Simulation summary

amorphous In-Ga mixed oxide with a molar In-to-Ga ratio of 1:5, Ga atom (bonded to 4 O; 2.90 Å from the defect) at interstitial H (charge -1; as a hydroxyl; nearest metals Ga at 2.5 Å, In at 2.7 Å, Ga at 2.7 Å, Ga at 2.9 Å and Ga at 2.9 Å); r2SCAN (remark: not checked against measurements; a learned potential made the glass; metals trap two of the electrons, and in HSE06 such forms are almost never as stable as charge +1; without the cell's charged background, about 0.2 eV higher per unit of positive charge; with the core hole its sign may differ); initial-state Ga 1s binding-energy shift (relative to its element's mean in the defect-free film): 0.12 eV; initial-state Ga 1s binding-energy shift (relative to the same atom without the defect): 0.08 eV
Mo [No. 229], cleavage fracture along a (100) sheet of He_i defects, 2.52 He atoms/nm² (1 per 4 primitive surface cells), charge-neutral supercell, cleaved between atomic layers 1.58 Å apart; r2SCAN (remark: not checked against measurements; r2SCAN probably overstates the clean faces' magnetism); change in the relaxed work of separation per He atom (its segregation energy from the crystal to the new surface, negative if it embrittles): -5.36 eV; relative change in the relaxed work of separation (from the pure crystal's): -31.8 %; relaxed work of separation (both faces together): 4.64 J/m²
a-La2Si2O7, reaction Si-O + NH3 → Si-NH2 + H-O of one molecule with one Si-O bond, one typical bond, r(Si–O) = 1.61 Å, CN(attacked Si) = 4 O, CN(leaving O) = 1 Si + 2 La, θ at O = 95°, 139° relative to the bond; r²SCAN on r²SCAN+rVV10 geometries (remark: barely checked against measurements; a learned potential made the glass; other bonds change too; probably about 0.2 eV too low, to judge by coupled cluster on molecules; the search is unsure in glasses with a metal; the attacked bond doesn't fully break); transition-state energy (relative to the free gas and the empty glass): 2.52 eV
pristine β-Si3N4(0001), Ru atom (bonded to 7 C, and to N and Si of the surface) of intact adsorbed Ru(EtCp)2, coverage = 0.67/nm2; HSE06 ΔSCF on r²SCAN+rVV10 geometries (remark: its lab check passed, but had no case like this; the surface is metastable, as it has a lower form; partly dissociated, with a bond stretched by over 18%; its calibration, in a metal, may not carry over; less sure for a transition metal in a compound); core-level Ru 3d5/2 binding energy (from the vacuum level of the adsorbate-free surface, calibrated to one measured line): 286.54 eV
interstitial V in amorphous Ta40W35Si25, relaxation started from the biggest holes in the network, averaged over sites; PBEsol on r²SCAN geometries (remark: not checked against measurements; a learned potential made the glass; the glass settled further at some sites); solution energy (against bulk V): 0.50 eV
H-covered Ge(001)-2×1, reaction GeH4(g) + H* → GeH3* + H2(g) (exchange with a surface group; the molecule's Ge atom gives one of its own H atoms to the leaving group, and takes the surface's) at a surface Sn atom next to Ge, 2.56 nm² cell; ωB97M-V//r²SCAN+rVV10 with a CCSD(T) cluster correction (remark: not checked against measurements); activation barrier (from the adsorbed state): 2.22 eV; transition-state energy (relative to the separated reactants): 1.95 eV; overall barrier (largest rise from any state to a later one, desorption included): 2.22 eV
clean (001) face of TiSi2 in the C54 structure, Si atom (bonded to 2 Si and 2 Ti of the surface) of reacted SiCl2 (split into Si (on Si and Ti) and 2 × Cl (on Ti)), coverage = 0.64/nm2; r²SCAN ΔSCF on r²SCAN+rVV10 geometries (remark: its lab check passed, but had no case like this; the thin slab distorts; the surface is metastable, as it has a lower form; other products may be lower); core-level Si 2p3/2 binding energy (from the Fermi level, calibrated to one measured line): 98.22 eV; core-level Si 2p3/2 binding-energy shift (relative to the substrate's own line): -0.75 eV; initial-state part of the Si 2p3/2 shift (relative to the substrate's own line): -0.72 eV; final-state (screening) part of the Si 2p3/2 shift (relative to the substrate's own line): -0.03 eV
the aqueous cleavage of the Si-C bond of Si(CH3)(OH)2-CH3 (a cluster model of a low-k organosilicate) by F⁻, 3 further explicit waters, etchant at 1 mol/L, associative path; LC-ωPBE-D3(BJ)/SMD//B3LYP-D4 (remark: this method missed its lab check); Gibbs energy of the reactant complex relative to the separated reactants (25 °C): 28.0 kJ/mol; Gibbs energy of the first transition state relative to the separated reactants (Si-F forms, 25 °C): 88.0 kJ/mol; Gibbs energy of the intermediate relative to the separated reactants (adduct, 25 °C): 71.0 kJ/mol; Gibbs energy of the second transition state relative to the separated reactants (Si-C breaks and H transfer, 25 °C): 183.6 kJ/mol; Gibbs energy of the product complex relative to the separated reactants (25 °C): -50.3 kJ/mol
reaction [Ca(H2O)9]²⁺ + Br⁻ ⇌ [CaBr(H2O)6]⁺ + 3 H2O in aqueous solution; LC-ωPBE-D3(BJ)/SMD//B3LYP-D4 with no outer waters (remark: the same calculation in ωB97M-V/SMD missed its lab check; the method's mean absolute error on like measurements is 10.4 log units); log10 of the binding constant at 25 °C: 8.3
uncovered (111) face of In2O3 in its bixbyite form, S atom (bonded to H and C, and to In of the surface; donating an H bond to O) of intact adsorbed EtSH, coverage = 0.56/nm2; r²SCAN ΔSCF on r²SCAN+rVV10 geometries (remark: not checked against measurements; at best metastable, as a reacted form is lower); core-level S 2p3/2 binding-energy shift (relative to S bonded to H and C in gaseous EtSH): -0.23 eV; initial-state part of the S 2p3/2 shift (relative to S bonded to H and C in gaseous EtSH): 1.59 eV; final-state (screening) part of the S 2p3/2 shift (relative to S bonded to H and C in gaseous EtSH): -1.82 eV
the product complex of the gas-phase ligand exchange PtH(CH3)(CO)2 + BH3 → PtH2(CO)2 + BH2CH3, singlet; r²SCAN-D4//ωB97X-D3(BJ) (remark: not checked against measurements); enthalpy at 298 K relative to the separated reactants: -118.2 kJ/mol
Nb2N [No. 162], Os-for-Nb substitution (Os_Nb), Δμ_i ≤ 0 and vacancy E_f ≥ 0 as the only bounds on the rich limits, no limits from other compounds; r2SCAN (remark: not checked against measurements); solution energy (Nb-rich, Os from bulk Os): 2.70 eV; solution energy (N-rich, Os from bulk Os): 1.13 eV
H2O adsorbed on Ir(111) precovered with 1.9 (EtCp) per nm², 1.61 nm² cell; optB88-vdW//rev-vdW-DF2 (remark: the same calculation in rev-vdW-DF2 missed its lab check on clean surfaces); adsorption energy (negative if bound): -0.54 eV
post-reaction complex of the ligand exchange TaHCl4 + AlH3 → TaH2Cl3 + AlH2Cl in the gas phase, spin singlet; ωB97X-D3(BJ); Al-Cl distance (bond that the reaction forms): 2.11 Å; Al-Cl Mayer bond order (bond that the reaction forms): 1.16
non-crystalline In–Ga–Zn oxide with [In]:[Ga]:[Zn] = 1:4:1, O atom (bonded to 1 In and 2 Ga; 3.44 Å from the defect) at interstitial H (charge +1; as a hydroxyl; nearest metals Ga at 2.3 Å, In at 2.8 Å, Ga at 3.0 Å, Zn at 3.1 Å and Ga at 3.2 Å); r2SCAN (remark: not checked against measurements; a learned potential made the glass; includes a lasting rearrangement of the glass; without the cell's charged background, about 0.2 eV higher per unit of positive charge; with the core hole its sign may differ); initial-state O 1s binding-energy shift (relative to its element's mean in the defect-free film): 0.13 eV; initial-state O 1s binding-energy shift (relative to the same atom without the defect): 0.03 eV
amorphous Ga-Zn oxide (Ga:Zn = 1:1), Ga atom (neighbours O at 1.82, 1.86 and 1.95 Å; H at 1.59 Å; nearest metal Zn at 2.95 Å; 1.59 Å from the defect) at an O vacancy holding one H (charge -1; as H on metal; the missing O was bonded to 2 Ga and 1 Zn; nearest metals Ga at 1.9 Å, Zn at 2.1 Å, Ga at 2.6 Å, Zn at 3.0 Å and Zn at 3.1 Å); LAK ΔSCF on r²SCAN geometries (remark: not checked against measurements; a learned potential made the glass; metals trap two of the electrons; without the cell's charged background, about 0.2 eV higher per unit of positive charge); core-level Ga 2p binding-energy shift (relative to its element's mean in the defect-free film): -0.14 eV
Rh(EtCp)(CO)2 adsorbed on Rh(111) precovered with 7.6 CO per nm², supercell area of 1.57 nm²; optB88-vdW//rev-vdW-DF2 (remark: the same calculation in rev-vdW-DF2 missed its lab check on clean surfaces); adsorption energy (negative if bound): -3.06 eV
free-standing α-Al2O3(11-20) slab (corundum, R-3c) with 6 cation layers, planes indexed in a 4.8 Å × 4.8 Å × 13.0 Å cell, 3 O → 2 N exchanges at a coverage of 1 per 36 Å² cell on each face; one-shot HSE06 on r²SCAN+rVV10 orbitals and geometries (remark: not checked against measurements; the k-mesh can miss a band edge); electron affinity (from the bulk band edge, mean of both faces): 0.32 eV
surface-bound F atom on the Al-terminated Al3Ti(110) slab, 1.4 × 10¹⁴ F atoms/cm², lowest-energy position; BEEF-vdW on rescaled rev-vdW-DF2 geometries (remark: the same calculation in rev-vdW-DF2 missed its lab check on pure metals); adsorption energy (F taken from gaseous HF minus ½ H2, negative if exothermic): -1.52 eV
α-cristobalite SiO2(101) with 4.9 single silanols per nm², reaction O-CrO2Cl* + H2O → O-CrO2(OH)* + HCl (co-reactant's ligand exchange; following O-H* + CrO2Cl2 → O-CrO2Cl* + HCl; the grafted Cr is bonded to one O of the surface), 1.63 nm² cell; r²SCAN+rVV10; length of the new Cr-O bond in the product: 1.73 Å
3C-GaP, interstitial Au atom (Au_i); DD-RSH-CAM; distance from the Au atom to its nearest neighbour, P (charge +1): 2.34 Å; distance from the Au atom to its nearest neighbour, P (charge -1): 2.28 Å
amorphous Ga-Zn mixed oxide with a molar Ga-to-Zn ratio of 2:1, O atom (bonded to 3 Ga; to 3 Ga and 1 Zn without the defect; 3.05 Å from the defect) at an O vacancy holding one H (charge -1; as H on metal; the missing O was bonded to 2 Ga and 1 Zn; nearest metals Ga at 1.7 Å, Zn at 2.0 Å, Ga at 2.5 Å, Zn at 3.0 Å and Ga at 3.1 Å); HSE06 on r²SCAN geometries (remark: such values missed their lab check; a learned potential made the glass; metals trap two of the electrons); quadrupole coupling C_Q of ¹⁷O: 4.90 MHz
interstitial H near the interface of Hf0.5Zr0.5O2/SiO2 on Si(001), 0.6 Å into the amorphous SiO2 from interface 2, the first interface of SiO2 with Hf0.5Zr0.5O2, bonded to 1 O at charge +1, bonded to 1 Hf at charge -1; HSE06 (remark: one site in one model); net spin moment (charge state +1): 0.00 μB; length of the H atom's shortest bond, to O (charge state +1): 0.971 Å; intrinsic atomic orbital (IAO) charge of the H atom (charge state +1): 0.41 e
rock-salt MgO with 2 Li on Mg sites and 2 F on O sites in a 16-formula-unit supercell, lowest arrangement found, stress-free, space group Fmmm, pseudocubic axes a ≤ b ≤ c, single domain at 0 K and fixed strain; LDA (remark: the same calculation in r2SCAN+rVV10 missed its lab check; r2SCAN+rVV10 misses the rise in permittivity seen in real (Be,Mg)O films); mean static permittivity: 9.32; static permittivity along a: 9.54; static permittivity along b: 9.21; static permittivity along c: 9.21
vacant O site with SH introduced, near the interface of amorphous SiO2 on amorphous InGaZnO4, 0.8 angstroms inside the InGaZnO4 (amorphous) from interface 1; HSE06 (remark: one site in one model; the passivant doesn't stay bonded at the defect); net spin moment (charge state +1): 0.00 μB
Ti [No. 194], Ca replacing Ti at the peak of the γ-surface path for a 1/3[-12-10] displacement on (10-10); PBEsol on r²SCAN geometries (remark: not checked against measurements); segregation energy (on the site nearest the fault plane, negative if bound): -0.317 eV
bare Cu(111), reaction N2H4 → NHNH2* + H* (dissociative adsorption), 0.88 nm² cell; transition-state theory on r²SCAN+rVV10 (remark: this method missed its lab check on barriers); log10 of the rate of crossing the barrier in s⁻¹ (from the gas at 1 Torr, per free site, 200 °C): 0.2; log10 of the rate of crossing the barrier in s⁻¹ (from the gas at 1 Torr, per free site, 300 °C): 0.5; log10 of the rate of crossing the barrier in s⁻¹ (from the gas at 1 Torr, per free site, 400 °C): 0.7; log10 of the rate constant of crossing the barrier in s⁻¹ (from the adsorbed state, 100 °C): -1.0; log10 of the rate constant of crossing the barrier in s⁻¹ (from the adsorbed state, 200 °C): 1.9; log10 of the rate constant of crossing the barrier in s⁻¹ (from the adsorbed state, 300 °C): 3.9
p(2×2)-O on Ru(0001) at a quarter monolayer in hcp hollows, gain peak (mostly the symmetric C-H stretch of CH3 bonded to Al) in the infrared difference spectrum (after less before, reacting groups only, field normal to the surface, 20 cm-1 line width) of the step AlMe3 → AlMe2* + Me*, 1.0 nm² surface cell; r²SCAN+rVV10 (remark: such values missed their lab check in r2SCAN+rVV10; the product may have lower forms); harmonic wavenumber: 3000 cm-1
a-InGaZnO4 cooled at a rate of 3 × 10¹² K/s, Ga atom (bonded to 4 O; 3.50 Å from the defect) at an O vacancy (charge +2; the missing O was bonded to 1 Ga and 2 Zn; nearest metals Zn at 2.2 Å, Ga at 2.7 Å, Zn at 2.8 Å, Zn at 3.0 Å and Ga at 3.5 Å); r2SCAN (remark: not checked against measurements; a learned potential made the glass; includes a lasting rearrangement of the glass; without the cell's charged background, about 0.2 eV higher per unit of positive charge; with the core hole its sign may differ); initial-state Ga 1s binding-energy shift (relative to its element's mean in the defect-free film): 0.09 eV; initial-state Ga 1s binding-energy shift (relative to the same atom without the defect): 0.12 eV
monoclinic ZrO2 [No. 14], Ag-for-Zr substitution (Ag_Zr), charge 0, spin 1/2, about C1 symmetry, nucleus: Zr with 7 O at 2.06 to 2.25 Å, 4.76 Å from the atom with the most spin; HSE06 (remark: a lower, rearranged state exists; the isotropic part is numerically unsure by about 3 MHz; the isotropic part lacks core polarization); principal ⁹¹Zr hyperfine value (smallest in size): -2.69 MHz; principal ⁹¹Zr hyperfine value (middle in size): -2.77 MHz; principal ⁹¹Zr hyperfine value (largest in size): -4.52 MHz
amorphous Ga2O3, Ga atom (neighbours O at 1.82, 1.88 and 1.92 Å; H at 1.54 Å; nearest metal Ga at 3.15 Å; 1.54 Å from the defect) at an O vacancy holding one H (charge -1; as H on metal; the missing O was bonded to 3 Ga; nearest metals Ga at 1.7 Å, Ga at 1.9 Å, Ga at 2.1 Å, Ga at 3.1 Å and Ga at 3.3 Å); r²SCAN ΔSCF (remark: not checked against measurements; a learned potential made the glass; metals trap two of the electrons; includes a lasting rearrangement of the glass; without the cell's charged background, about 0.2 eV higher per unit of positive charge); core-level Ga 2p binding-energy shift (relative to its element's mean in the defect-free film): -0.38 eV
gaseous GeMe3F, name: fluorotrimethylgermane; G0W0@ωB97X-D3(BJ)//ωB97X-D3(BJ); binding energy of occupied level 7 (counted from the highest, with levels of like energy grouped): 17.2 eV